Computed values

We ran LAK on tetragonal γ-LiAlO$_{2}$(001) surface (7.8 Å slab) and found that its CBM depth below vacuum is 2.32 eV.
When a Ge atom occupying an As lattice site (site 2 of 3) in a sheet of ordered SiAs$_{0.5}$P$_{0.5}$ (doped with 16.7% germanium) is calculated with PBE, the work function φ is 5.60 eV.
When a Mn atom occupying a Ni lattice site in NiAl (R$\bar{3}$m) (1 of 16 replaced) is calculated with SevenNet-l3i5 (machine-learned potential), the substitution energy E$_{sub}$ is 0.42 eV.
We ran PBE+U on K$_{3}$CoF$_{6}$ (Fm$\bar{3}$m) (remark: doubtful) and found that its near-Fermi-level density of states (DOS, window half-width ≈ 0.4 eV) is 0.384 states/eV per atom and its DOS spin polarization near E$_{F}$ is -100 %.